Simulation summary

Ru2PtCuAl2 intermetallic (space group P4/mmm) | r2SCAN+rVV10+SOC (remark: doubtful: it includes the strain energy of another functional's geometry) | enthalpy of formation: -0.43 eV per atom
NbRuCoAg intermetallic (space group Pmmm) | PET-OMat-S (machine-learned potential) | enthalpy of formation: 0.14 eV per atom
CaPbMo2O8 (space group I-4) | AM05 (remark: doubtful: it includes the strain energy of another functional's geometry) | enthalpy of formation: -2.14 eV per atom
Ag2PbMnCl6 (silver lead manganese chloride) (space group R-3) | r2SCAN | enthalpy of formation: -1.14 eV per atom
CrTiZrN3 (chromium titanium zirconium nitride) (space group I4mm) | PBEsol | enthalpy of formation: -1.40 eV per atom
A15 trivanadium silicide (space group Pm-3n) | r2SCAN+SOC | enthalpy of formation: -0.51 eV per atom; vs measured: formation enthalpy -150.7 kJ/mol (cubic)
Rh8CoNi (space group P2/m) | LDA (remark: doubtful: it includes the strain energy of another functional's geometry) | enthalpy of formation: 0.04 eV per atom
FeCo3Pt intermetallic (space group P21/m) | PBEsol | enthalpy of formation: -0.03 eV per atom
Ir3Ni intermetallic (space group P4/mmm) | vdW-DF-cx (remark: doubtful: it includes the strain energy of another functional's geometry) | enthalpy of formation: 0.02 eV per atom
BaAs2Te2Se6 (space group P-1) | r2SCAN | enthalpy of formation: -0.43 eV per atom
AsNbO4 (space group P-1), sheet, 1 layer | r2SCAN+D3(BJ)-ATM | enthalpy of formation: -2.16 eV per atom
Sc6PtSeS (space group P-6) | r2SCAN | enthalpy of formation: -1.11 eV per atom
Ti2Ru3Ni2Al3 intermetallic (space group P4mm) | r2SCAN | enthalpy of formation: -0.74 eV per atom
YbNiGa intermetallic (space group Pnma) | PBEsol | enthalpy of formation: -0.56 eV per atom
ordered Ga0.5Al0.5As (space group P-3m1) | r2SCAN+rVV10+SOC (remark: doubtful: it includes the strain energy of another functional's geometry) | enthalpy of formation: -0.15 eV per atom
TaWMo2 intermetallic (space group Imm2) | HSE06 (remark: doubtful: it includes the strain energy of another functional's geometry) | enthalpy of formation: -0.14 eV per atom
Rb2BaCd2SeS3 (space group Cm) | AM05 (remark: doubtful: it includes the strain energy of another functional's geometry) | enthalpy of formation: -1.21 eV per atom
Ti5GeSb2 (space group I4/mcm) | r2SCAN | enthalpy of formation: -0.67 eV per atom
Sc2NbVO8 (scandium niobium vanadium oxide) (space group Amm2) | GAM | enthalpy of formation: -2.58 eV per atom
CoCuSn4 (space group R-3m) | SevenNet-l3i5 (machine-learned potential) | enthalpy of formation: -0.04 eV per atom
V2CAs2 (space group R-3m), sheet, 1 layer | HSE06+D3(BJ) (remark: doubtful: it includes the strain energy of another functional's geometry) | enthalpy of formation: -0.34 eV per atom
CeSn intermetallic (space group P63/mmc) | PBEsol | enthalpy of formation: -0.23 eV per atom
ZrMoHfTaC2N2 (space group C2/m) | r2SCAN+rVV10 (remark: doubtful: it includes the strain energy of another functional's geometry) | enthalpy of formation: -1.12 eV per atom
ordered Mg0.4Cd0.2Zn0.4Te (space group I-4m2) | r2SCAN | enthalpy of formation: -0.75 eV per atom
BaSrHfSe4 (barium strontium hafnium selenide) (space group Pm) | MACE-MPA-0+D3(BJ) (machine-learned potential) | enthalpy of formation: -1.71 eV per atom
Y3LuCu4C4 (yttrium lutetium copper carbide) (space group I-42m) | r2SCAN+SOC | enthalpy of formation: -0.32 eV per atom
MgZn2SnSe4 (magnesium zinc tin selenide) (space group I-42m) | PET-OMAD-S (machine-learned potential) | enthalpy of formation: -0.61 eV per atom
CaLa2ZrO6 (calcium lanthanum zirconium oxide) (space group P21/c) | r2SCAN+D3(BJ)-ATM | enthalpy of formation: -3.70 eV per atom
ordered GaSc0.5Al1.5N2P (space group Cm) | PET-OMAD-S (machine-learned potential) | enthalpy of formation: -0.73 eV per atom
ordered W0.4Mo0.6Se2 (space group Cm), isolated sheet, 1 layer | r2SCAN-L (remark: doubtful: it includes the strain energy of another functional's geometry) | enthalpy of formation: -0.65 eV per atom
Ta3Nb2VAs3P3 (space group C2) | r2SCAN | enthalpy of formation: -0.81 eV per atom
Cd2SSe (space group I-42d) | r2SCAN | enthalpy of formation: -0.77 eV per atom